Calculated properties

We ran r²SCAN on Cu$_{2}$Ni$_{5}$Nb (I4/mmm) and found that its average volume per atom is 11 Å^3/atom.
We ran the study of a defect (r²SCAN+rVV10, along one configuration coordinate) on a copper-for-cadmium substitution (Cu$_\text{Cd}$) in ordered Cd$_{0.5}$Zn$_{0.5}$Te$_{0.25}$Se$_{0.75}$ (C2) and found that its full width at half maximum of the defect emission at 300 K is 0.23 eV and its Huang-Rhys factor of the defect is 9.3.